| crystal | case | functional | remark | initial-state ΔBE(O 1s) vs. the O mean in the defect-free film [eV] | ΔEB(O 1s, initial state) with respect to the same site in the defect-free cell [eV] |
|---|---|---|---|---|---|
| amorphous 2:3:1 indium-gallium-zinc oxide | O atom (bonded to 1 In, 2 Ga and 1 Zn; 3.59 Å from the defect) at an O vacancy (charge 0; the missing O was bonded to 1 In, 1 Ga and 1 Zn; nearest metals In at 1.8 Å, Ga at 2.0 Å, Zn at 2.2 Å, In at 3.3 Å and In at 3.5 Å) | r2SCAN | not checked against measurements; a learned potential made the glass; includes a lasting rearrangement of the glass; with the core hole its sign may differ | 0.04 | -0.29 |
| amorphous In-Ga-O with In:Ga = 1:1 | O atom (bonded to 3 In; 2.84 Å from the defect) at an O vacancy holding one H (charge -1; as H on metal; the missing O was bonded to 1 In and 2 Ga; nearest metals Ga at 2.0 Å, Ga at 2.2 Å, In at 2.3 Å, In at 2.8 Å and In at 3.5 Å) | r2SCAN | not checked against measurements; a learned potential made the glass; metals trap two of the electrons, and in HSE06 such forms are almost never as stable as charge +1; includes a lasting rearrangement of the glass; without the cell's charged background, about 0.2 eV higher per unit of positive charge; with the core hole its sign may differ | -0.06 | 0.37 |
| amorphous Ga-Zn oxide (Ga:Zn = 1:5) | O atom (bonded to 4 Zn; 3.01 Å from the defect) at an O vacancy holding one H (charge +1; as H on metal; the missing O was bonded to 5 Zn; nearest metals Zn at 2.1 Å, Zn at 2.1 Å, Zn at 2.4 Å, Zn at 2.4 Å and Zn at 2.8 Å) | r2SCAN | not checked against measurements; a learned potential made the glass; without the cell's charged background, about 0.2 eV higher per unit of positive charge; with the core hole its sign may differ | -0.12 | -0.02 |
| amorphous Ga-Zn-O with Ga:Zn = 2:1 | O atom (bonded to 2 Ga and 1 Zn; 2.78 Å from the defect) at an O vacancy holding two H (charge +2; as one H on metal and a hydroxyl; the missing O was bonded to 2 Ga and 2 Zn; nearest metals Ga at 1.7 Å, Ga at 2.3 Å, Zn at 2.4 Å, Zn at 2.5 Å and Ga at 3.5 Å) | r2SCAN | not checked against measurements; a learned potential made the glass; without the cell's charged background, about 0.2 eV higher per unit of positive charge; with the core hole its sign may differ | 0.17 | 0.20 |
| amorphous In-Zn-O with In:Zn = 1:5 | O atom (bonded to 1 In and 3 Zn; to 2 In and 3 Zn without the defect; 3.95 Å from the defect) at interstitial H (charge +1; as a hydroxyl; nearest metals Zn at 2.4 Å, Zn at 2.5 Å, Zn at 2.5 Å, Zn at 2.6 Å and Zn at 2.6 Å) | r2SCAN | not checked against measurements; a learned potential made the glass; includes a lasting rearrangement of the glass; without the cell's charged background, about 0.2 eV higher per unit of positive charge; with the core hole its sign may differ | -0.28 | -0.14 |
| amorphous 2:1:2 indium-gallium-zinc oxide | O atom (bonded to 2 In and 2 Zn; 2.80 Å from the defect) at an O vacancy (charge +2; the missing O was bonded to 2 In, 1 Ga and 1 Zn; nearest metals Ga at 2.1 Å, Zn at 2.4 Å, In at 2.4 Å, In at 2.7 Å and Ga at 3.0 Å) | r2SCAN | not checked against measurements; a learned potential made the glass; includes a lasting rearrangement of the glass; without the cell's charged background, about 0.2 eV higher per unit of positive charge; with the core hole its sign may differ | 0.25 | 0.21 |
| amorphous In-Ga-O with In:Ga = 2:1 | O atom (bonded to 3 In and 1 Ga; 3.88 Å from the defect) at an O vacancy holding two H (charge +2; as one H on metal and a hydroxyl; the missing O was bonded to 1 In and 2 Ga; nearest metals Ga at 2.0 Å, Ga at 2.1 Å, In at 2.4 Å, In at 3.0 Å and Ga at 3.7 Å) | r2SCAN | not checked against measurements; a learned potential made the glass; without the cell's charged background, about 0.2 eV higher per unit of positive charge; with the core hole its sign may differ | 0.43 | 0.45 |
| amorphous 2:1:3 indium-gallium-zinc oxide | O atom (bonded to 3 In and 1 Ga; 3.82 Å from the defect) at interstitial H (charge -1; as H on metal; nearest metals In at 1.8 Å, Ga at 1.9 Å, Zn at 2.5 Å, Zn at 3.2 Å and In at 3.3 Å) | r2SCAN | not checked against measurements; a learned potential made the glass; usually not the lowest form at this charge; includes a lasting rearrangement of the glass; without the cell's charged background, about 0.2 eV higher per unit of positive charge; with the core hole its sign may differ | -0.38 | -0.32 |
| amorphous InGaZnO₄ quenched at 3 K/ps | O atom (bonded to 4 In and 1 Zn; 2.88 Å from the defect) at an O vacancy with one H 2.3 Å away (charge -1; as H on metal; the missing O was bonded to 2 In and 1 Ga; the metals nearest to the vacant site are Ga at 1.4 Å, In at 1.8 Å, In at 2.2 Å, Ga at 3.3 Å and Zn at 3.5 Å) | r2SCAN | not checked against measurements; a learned potential made the glass; metals trap two of the electrons, and in HSE06 such forms are almost never as stable as charge +1; without the cell's charged background, about 0.2 eV higher per unit of positive charge; with the core hole its sign may differ | 0.09 | 0.02 |
| amorphous In-Ga-Zn oxide (In:Ga:Zn = 1:4:1) | O atom (bonded to 1 In, 2 Ga and 1 Zn; 3.99 Å from the defect) at interstitial H (charge -1; as H on metal; nearest metals Ga at 1.7 Å, Zn at 1.9 Å, Zn at 2.6 Å, Ga at 3.1 Å and Ga at 3.3 Å) | r2SCAN | not checked against measurements; a learned potential made the glass; usually not the lowest form at this charge; without the cell's charged background, about 0.2 eV higher per unit of positive charge; with the core hole its sign may differ | 0.74 | 0.05 |
| amorphous 3:2:1 indium-gallium-zinc oxide | O atom (bonded to 4 In; 3.77 Å from the defect) at interstitial H (charge +1; as a hydroxyl; nearest metals Ga at 2.2 Å, Ga at 2.4 Å, Zn at 2.5 Å, In at 3.0 Å and In at 3.0 Å) | r2SCAN | not checked against measurements; a learned potential made the glass; without the cell's charged background, about 0.2 eV higher per unit of positive charge; with the core hole its sign may differ | 0.72 | 0.25 |
| amorphous Ga-Zn oxide (Ga:Zn = 5:1) | O atom (bonded to 3 Ga; 3.32 Å from the defect) at an O vacancy (charge 0; the missing O was bonded to 2 Ga and 1 Zn; nearest metals Zn at 1.6 Å, Ga at 1.7 Å, Ga at 1.7 Å, Ga at 3.2 Å and Ga at 3.7 Å) | r2SCAN | not checked against measurements; a learned potential made the glass; with the core hole its sign may differ | 0.33 | 0.04 |
| amorphous In-Ga-O with In:Ga = 1:5 | O atom (bonded to 1 In and 2 Ga; 2.89 Å from the defect) at an O vacancy (charge 0; the missing O was bonded to 3 Ga; nearest metals Ga at 1.4 Å, Ga at 1.6 Å, Ga at 2.8 Å, Ga at 3.2 Å and Ga at 3.4 Å) | r2SCAN | not checked against measurements; a learned potential made the glass; with the core hole its sign may differ | -0.60 | -0.18 |
| amorphous In-Zn-O with In:Zn = 2:1 | O atom (bonded to 3 In and 1 Zn; to 2 In and 1 Zn without the defect; 3.61 Å from the defect) at an O vacancy holding two H (charge +2; as one H on metal and a hydroxyl; the missing O was bonded to 2 In and 2 Zn; nearest metals Zn at 2.2 Å, In at 2.2 Å, Zn at 2.3 Å, In at 2.6 Å and In at 2.9 Å) | r2SCAN | not checked against measurements; a learned potential made the glass; includes a lasting rearrangement of the glass; without the cell's charged background, about 0.2 eV higher per unit of positive charge; with the core hole its sign may differ | 0.15 | 0.27 |
| amorphous In-Ga-Zn oxide (In:Ga:Zn = 10:1:1) | O atom (bonded to 2 In, 1 Ga and 1 Zn; to 3 In and 1 Ga without the defect; 2.74 Å from the defect) at interstitial H (charge -1; as H on metal; nearest metals In at 1.9 Å, In at 2.1 Å, Ga at 2.3 Å, Ga at 2.6 Å and In at 2.8 Å) | r2SCAN | not checked against measurements; a learned potential made the glass; usually not the lowest form at this charge; without the cell's charged background, about 0.2 eV higher per unit of positive charge; with the core hole its sign may differ | 0.33 | 0.11 |
| amorphous In-Ga-O with In:Ga = 1:2 | O atom (of a hydroxyl; neighbours Ga at 1.97 Å (which has 4 O), In at 2.21 Å (6 O), In at 2.42 Å (6 O); H at 0.995 Å; 1.0 Å from the defect) at interstitial H (charge +1; as a hydroxyl; nearest metals Ga at 2.3 Å, In at 2.6 Å, In at 2.6 Å, Ga at 2.7 Å and Ga at 2.7 Å) | r2SCAN | not checked against measurements; a learned potential made the glass; without the cell's charged background, about 0.2 eV higher per unit of positive charge; with the core hole its sign may differ | 0.94 | 1.24 |